Simulation summary

compound & space group & case & theory & remark & [ρ(B) − ρ(0)]/ρ(0) (orbital, B ⊥ J, mean of three axes, Bλ = 100 T nm) [%] & [ρ(B) − ρ(0)]/ρ(0) (orbital, B ⊥ J, mean of three axes, Bλ = 1000 T nm) [%] & orbital Δρ_∥/ρ_0 averaged over three axes at Bℓ = 100 T·nm [%] & orbital Δρ_∥/ρ_0 averaged over three axes at Bℓ = 1000 T·nm [%] \\
\hline
TaNiGe & Pnma, #62 & r²SCAN meta-GGA geometry, axes labelled c, a, b from longest to shortest & r²SCAN + SOC + Boltzmann transport with a constant mean free path & not checked against measurements & 2.2 & 49 & 0.71 & 14 \\
β-molybdenum monoboride & - & r2SCAN cell and atomic positions, with b > a > c & LAK + Boltzmann transport with a constant mean free path & not checked against measurements & 0.74 & 24 & 0.45 & 16 \\
TaRhP & Pnma & r2SCAN structure, axes b < a < c & r²SCAN + Boltzmann transport with a constant mean free path & not checked against measurements & 2.2 & 57 & 1.7 & 37 \\
Sc3SnB & Pm-3m, #221 & relaxed using the r2SCAN functional & r²SCAN + SOC + Boltzmann transport with a constant mean free path & not checked against measurements & 7.6 & 160 & 4.3 & 44 \\
B33 HfPt & - & after r2SCAN structural relaxation, unit cell with a < c < b & r²SCAN + Boltzmann transport with a constant mean free path & not checked against measurements; the lattice has imaginary phonons at 295 K in one or more functionals & 1.4 & 38 & 0.67 & 14 \\
NaPt3O4 & Pm-3n, #223 & relaxed using the r2SCAN functional & LAK + Boltzmann transport with a constant mean free path & not checked against measurements & 1.4 & 32 & 0.15 & 1.6 \\
skutterudite LaRu4P12 & - & relaxed using the r2SCAN functional & PBEsol + Boltzmann transport with a constant mean free path & not checked against measurements & 1.0 & 32 & 0.45 & 14 \\
Nb3Ni2Si & Fd-3m, #227 & relaxed using the r2SCAN functional & LAK + Boltzmann transport with a constant mean free path & not checked against measurements & 5.8 & 100 & 3.5 & 36 \\
Lu2Ir3Si5 & Ibam, #72 & r2SCAN cell and atomic positions, with b > a > c & r²SCAN + SOC + Boltzmann transport with a constant mean free path & not checked against measurements & 3.3 & 80 & 1.5 & 25 \\
K3Au5In & Imma, #74 & after r2SCAN structural relaxation, unit cell with a < c < b & HSE06 + Boltzmann transport with a constant mean free path & not checked against measurements & 4.9 & 92 & 2.8 & 36 \\
Ti2Cd & I4/mmm & r2SCAN structure & PBEsol + Boltzmann transport with a constant mean free path & not checked against measurements & 1.4 & 52 & 0.55 & 17 \\
Pd8In2Se & P4/mmm & r2SCAN structure & LAK + Boltzmann transport with a constant mean free path & not checked against measurements & 2.2 & 51 & 0.66 & 13 \\